Task: estimate the r2SCAN+rVV10 result for an isolated slab with 6 metal-atom layers built from bulk ferroelectric Pca21 Hf0.5Zr0.5O2 in the (010) orientation (polar axis c, Hf and Zr in alternate planes, with 3 H2O taken up on each face per 27 Å² cell) (remark: not checked against measurements; some molecules are loosely bound and turn easily; sensitive to the arrangement of H).
Answer: mean Bader charge of H2O bound to no cations (at the face with the higher vacuum level) 0.00 e